First-principles data

Formula & Symmetry & System & Method & Remark & Result \\
\hline
Ag$_{9}$Cu$_{3}$Sn$_{4}$ & Pm & $\mathrm{Pb_{Sn}}$ (site 4 of 4), 1 in 8 & DFT-PBEsol & - & substitution energy 0.5 eV \\
TaNbC$_{2}$ & P31m & neutral $\mathrm{V_{Ta}}$ (3-fold site), 36-atom cell, from the pure elements & hybrid DFT (HSE06) & doubtful: it includes the strain energy of another functional's geometry & formation energy 2.8 eV \\
Cd8S2Se5Te & Cm & neutral Se vacancy (site 5 of 5), 32-atom cell, from the pure elements & r²SCAN+D4 & doubtful: it includes the strain energy of another functional's geometry & formation energy 3.0 eV \\
Hf$_{2}$Zn$_{2}$Ga & P4/mbm & - & SevenNet-l3i5 (machine-learned potential) & - & volume 17 Å³/atom \\
LaPTe & - & (010) film, about 8 Å thick (on the ordered crystal's own axes), with S for the outermost Te & optB88-vdW & - & electron affinity 3.9 eV \\
LiSbO3 & R-3c & (11-20) surface, 5.2 Å film & PET-OMAD-S (machine-learned potential) & - & surface energy 1.3 J/m2 \\
Sr$_{2}$La$_{4}$Sn$_{3}$O$_{2}$ & I4/mmm & - & DFT-PBEsol & - & shear modulus (Hill average) 27.62 GPa; Young's modulus (Hill average) 70.83 GPa; elastic constant C11 98.81 GPa; elastic constant C12 44.00 GPa; elastic constant C13 28.99 GPa; elastic constant C33 89.06 GPa \\
YbRu$_{2}$Si$_{2}$ & I4/mmm & - & BEEF-vdW & doubtful: it includes the strain energy of another functional's geometry & formation energy -0.8 eV/atom \\
Ga$_{8}$P$_{7}$As & Fmm2 & neutral $\mathrm{P_{i}}$, 32-atom cell & hybrid DFT (HSE06) & - & computed widest gap near the Fermi level 0.936 eV; computed gap between filled and empty levels 0.000 eV \\
Rb3As2 & C2/c & neutral Rb vacancy (14-fold site), 30-atom cell & DFT (r2SCAN) & - & density of states within about 0.4 eV of the Fermi level 0.898 states/eV per atom \\
Sr4PSbICl & P2/m & - & hybrid DFT (HSE06) & - & volume 36 Å³/atom \\
Ir$_{2}$Co$_{3}$PtAl$_{2}$ & Pmmm & - & hybrid DFT (HSE06) & - & net magnetic moment 0.8 μB/atom \\